With r2SCAN meta-GGA, we obtain for a Ga atom (bonded to 5 O; 3.41 Å from the defect) at interstitial H (charge -1; as H on metal; nearest metals Zn at 1.6 Å, Ga at 1.8 Å, Ga at 2.4 Å, Ga at 2.8 Å and Ga at 2.9 Å) in amorphous 1:4:1 indium-gallium-zinc oxide (remark: such values missed their lab check; a learned potential made the glass; usually not the lowest form at this charge; includes a lasting rearrangement of the glass; the sign means little, as η is near 1) a quadrupole coupling C_Q of ⁷¹Ga of 10.2 MHz and a field-gradient asymmetry η of 0.91.

Calculations on a Ga atom (bonded to 5 O; 3.84 Å from the defect) at an O vacancy (charge +2; the missing O was bonded to 1 In and 2 Ga; nearest metals Ga at 2.1 Å, Ga at 2.3 Å, In at 3.2 Å, In at 3.4 Å and Ga at 3.5 Å) in amorphous In-Ga-Zn oxide (In:Ga:Zn = 1:2:1) with HSE06 on r²SCAN geometries (remark: such values missed their lab check; a learned potential made the glass; the structure isn't a minimum in HSE06; includes a lasting rearrangement of the glass) yield a quadrupole coupling C_Q of ⁷¹Ga of -18.6 MHz.

Calculations on a Ga atom (bonded to 4 O; 2.11 Å from the defect) at an O vacancy holding one H (charge +1; as H on metal; the missing O was bonded to 3 Ga; nearest metals Ga at 1.8 Å, Ga at 2.1 Å, Ga at 2.9 Å, Ga at 3.1 Å and Ga at 3.7 Å) in amorphous Ga-Zn oxide (Ga:Zn = 5:1) with r2SCAN meta-GGA (remark: such values missed their lab check; a learned potential made the glass; includes a lasting rearrangement of the glass) yield a quadrupole coupling C_Q of ⁷¹Ga of 31.6 MHz and a field-gradient asymmetry η of 0.61.

With LAK on r²SCAN geometries, we obtain for a Ga atom (neighbours O at 1.82, 1.87, 1.93 and 2.33 Å; H at 1.55 Å; nearest metal Ga at 3.01 Å; 1.55 Å from the defect) at interstitial H (charge -1; as H on metal; nearest metals Ga at 1.5 Å, Ga at 1.7 Å, Ga at 2.9 Å, In at 3.0 Å and In at 3.3 Å) in In-Ga-O in the amorphous phase (In:Ga at. ratio 1:1) (remark: such values missed their lab check; a learned potential made the glass; usually not the lowest form at this charge; the sign means little, as η is near 1) a quadrupole coupling C_Q of ⁷¹Ga of -19.0 MHz and a field-gradient asymmetry η of 0.93.

Calculations on a Ga atom (neighbours O at 1.82, 1.82, 1.90 and 1.92 Å; nearest metal Ga at 2.65 Å; 3.52 Å from the defect) at an O vacancy (charge +2; the missing O was bonded to 2 Ga and 1 Zn; nearest metals Ga at 2.0 Å, Zn at 2.1 Å, Zn at 2.7 Å, Ga at 3.2 Å and Ga at 3.2 Å) in amorphous 2:3:1 indium-gallium-zinc oxide with r2SCAN meta-GGA (remark: such values missed their lab check; a learned potential made the glass; includes a lasting rearrangement of the glass) yield a quadrupole coupling C_Q of ⁷¹Ga of 19.2 MHz and a field-gradient asymmetry η of 0.15.

With HSE06 on r²SCAN geometries, we obtain for a Ga atom (bonded to 4 O; 2.40 Å from the defect) at interstitial H (charge +1; as a hydroxyl; nearest metals Ga at 2.4 Å, Zn at 2.4 Å, Ga at 2.9 Å, Zn at 3.0 Å and In at 3.3 Å) in amorphous 2:1:2 indium-gallium-zinc oxide (remark: such values missed their lab check; a learned potential made the glass) a quadrupole coupling C_Q of ⁷¹Ga of -12.0 MHz.

With r2SCAN meta-GGA, we obtain for a Ga atom (bonded to 5 O; 3.63 Å from the defect) at an O vacancy holding one H (charge -1; as H on metal; the missing O was bonded to 3 Ga; nearest metals Ga at 2.0 Å, Ga at 2.0 Å, Ga at 2.6 Å, In at 3.2 Å and Ga at 3.3 Å) in amorphous In-Ga oxide (In:Ga = 1:2) (remark: such values missed their lab check; a learned potential made the glass; metals trap two of the electrons, and in HSE06 such forms are almost never as stable as charge +1) a quadrupole coupling C_Q of ⁷¹Ga of -19.3 MHz and a field-gradient asymmetry η of 0.23.

Calculations on a Ga atom (with a share of the trapped electrons; neighbours O at 1.91, 1.94 and 1.95 Å; nearest metal Ga at 2.43 Å; 1.55 Å from the defect) at an O vacancy with one H 2.9 Å away (charge -1; as H on metal; the missing O was bonded to 4 Ga; the metals nearest to the vacant site are Ga at 1.4 Å, Ga at 1.5 Å, Ga at 2.4 Å, Ga at 3.5 Å and Ga at 3.8 Å) in amorphous In-Ga oxide (In:Ga = 1:5) with r2SCAN meta-GGA (remark: such values missed their lab check; a learned potential made the glass; metals trap two of the electrons, and in HSE06 such forms are almost never as stable as charge +1) yield a quadrupole coupling C_Q of ⁷¹Ga of -25.0 MHz and a field-gradient asymmetry η of 0.07.

Calculations on a Ga atom (bonded to 4 O; 3.46 Å from the defect) at an O vacancy holding two H (charge +2; as one H on metal and a hydroxyl; the missing O was bonded to 1 In and 2 Ga; nearest metals Ga at 2.0 Å, Ga at 2.1 Å, In at 2.4 Å, In at 3.0 Å and Ga at 3.7 Å) in amorphous In-Ga oxide (In:Ga = 2:1) with HSE06 on r²SCAN geometries (remark: such values missed their lab check; a learned potential made the glass) yield a quadrupole coupling C_Q of ⁷¹Ga of -18.5 MHz.

With HSE06 on r²SCAN geometries, we obtain for a Ga atom (bonded to 4 O; 3.72 Å from the defect) at interstitial H (charge -1; as a hydroxyl; nearest metals Zn at 2.3 Å, Zn at 2.4 Å, Ga at 2.6 Å, Zn at 2.6 Å and In at 3.0 Å) in amorphous 1:3:6 indium-gallium-zinc oxide (remark: such values missed their lab check; a learned potential made the glass; metals trap two of the electrons, and in HSE06 such forms are almost never as stable as charge +1; includes a lasting rearrangement of the glass; the sign means little, as η is near 1) a quadrupole coupling C_Q of ⁷¹Ga of -7.9 MHz.

Calculations on a Ga atom (bonded to 5 O at 1.89 to 2.07 Å) in amorphous 2:1:3 indium-gallium-zinc oxide (non-defective cell, melt-quench realization 5) with r²SCAN with semicore states (remark: such values missed their lab check; a learned potential made the glass) yield a quadrupole coupling C_Q of ⁷¹Ga of 11.4 MHz.

With HSE06 on r²SCAN geometries, we obtain for a Ga atom (neighbours O at 1.82, 1.85, 1.86 and 1.86 Å; nearest metal Ga at 2.94 Å; 3.04 Å from the defect) at interstitial H (charge +1; as a hydroxyl; nearest metals Zn at 2.4 Å, Zn at 2.5 Å, Ga at 2.6 Å, Zn at 2.7 Å and Ga at 3.0 Å) in Ga-Zn-O in the amorphous phase (Ga:Zn at. ratio 2:1) (remark: such values missed their lab check; a learned potential made the glass; includes a lasting rearrangement of the glass; the sign means little, as η is near 1) a quadrupole coupling C_Q of ⁷¹Ga of -12.7 MHz and a field-gradient asymmetry η of 0.95.

With r2SCAN meta-GGA, we obtain for a Ga atom (bonded to 5 O; 2.38 Å from the defect) at interstitial H (charge -1; as a hydroxyl; nearest metals Ga at 2.4 Å, Ga at 2.4 Å, Ga at 2.5 Å, Ga at 3.0 Å and Ga at 3.2 Å) in amorphous form of Ga₂O₃ (remark: such values missed their lab check; a learned potential made the glass; metals trap two of the electrons) a quadrupole coupling C_Q of ⁷¹Ga of -8.4 MHz and a field-gradient asymmetry η of 0.66.

Calculations on a Ga atom (bonded to 5 O; to 6 O without the defect; 3.64 Å from the defect) at an O vacancy holding one H (charge -1; as H on metal; the missing O was bonded to 1 Ga and 3 Zn; nearest metals Zn at 1.6 Å, Zn at 1.8 Å, Ga at 1.9 Å, Zn at 2.0 Å and In at 3.4 Å) in amorphous form of InGaZnO₄ with r2SCAN meta-GGA (remark: such values missed their lab check; a learned potential made the glass; metals trap two of the electrons, and in HSE06 such forms are almost never as stable as charge +1) yield a quadrupole coupling C_Q of ⁷¹Ga of 15.1 MHz and a field-gradient asymmetry η of 0.63.

With LAK on r²SCAN geometries, we obtain for a Ga atom (bonded to 4 O; 3.13 Å from the defect) at an O vacancy holding two H (charge 0; as two H on metals; the missing O was bonded to 2 Ga and 1 Zn; nearest metals Ga at 1.7 Å, Ga at 2.0 Å, Zn at 2.4 Å, Zn at 3.0 Å and Zn at 3.3 Å) in amorphous Ga-Zn oxide (Ga:Zn = 1:1) (remark: such values missed their lab check; a learned potential made the glass) a quadrupole coupling C_Q of ⁷¹Ga of -11.3 MHz.

With HSE06 on r²SCAN geometries, we obtain for a Ga atom (bonded to 4 O; 3.62 Å from the defect) at interstitial H (charge +1; as a hydroxyl; nearest metals Zn at 2.4 Å, Ga at 2.4 Å, Zn at 2.5 Å, Zn at 2.7 Å and Ga at 2.9 Å) in Ga-Zn-O in the amorphous phase (Ga:Zn at. ratio 1:2) (remark: such values missed their lab check; a learned potential made the glass; the sign means little, as η is near 1) a quadrupole coupling C_Q of ⁷¹Ga of 12.8 MHz.